First-principles data

Pd₂FeAu in P4/mmm, No. 123; HSE (remark: doubtful: it relaxed to a cell whose proportions differ from the given one's by over 8%); bulk modulus 158 GPa
Mo₄Pt₃Cu in Cmm2, No. 35; GGA-PBEsol; bulk modulus 286 GPa
CsSnH in Ama2; HSE; bulk modulus 12 GPa
MgTi₂Zr in P4mm, No. 99; PET-MAD-S 1.6 (machine-learned potential); bulk modulus 73 GPa
TiZrSSe₃ in P3m1, No. 156; HSE06+D3(BJ); bulk modulus 47 GPa
Pt₃S₂SeOTe₂ in Cm, No. 8; GGA-PBEsol; bulk modulus 51 GPa
TaSc₂Ru₃ in P4/mmm, No. 123; HSE; bulk modulus 192 GPa
FeSc3N in Pm-3m; GGA-PBEsol; bulk modulus 111 GPa
TiV₂Si₂ in P4/mbm, No. 127; PET-MAD-S 1.6 (machine-learned potential); bulk modulus 160 GPa
MgZn2S2Se in I-4m2; PET-OMAD-S+D3(BJ) (machine-learned potential); bulk modulus 69 GPa
ordered GaP₀.₈As₀.₂ in I4̄m2, No. 119; GFN1-xTB (tight binding); bulk modulus 67 GPa
Co₃Ag₂Cu in C2/m, No. 12; GGA-PBEsol; bulk modulus 162 GPa
Sr2Mg2PdPtSi4 in C222; GGA-PBEsol; bulk modulus 87 GPa
Ca2Ag in I4/mmm; GGA-PBEsol; bulk modulus 29 GPa
Zr₈ZnCdGa₂ in P422, No. 89; GGA-PBEsol; bulk modulus 110 GPa
Sr₃ZnO in Pm3̄m, No. 221; GGA-PBEsol; bulk modulus 38 GPa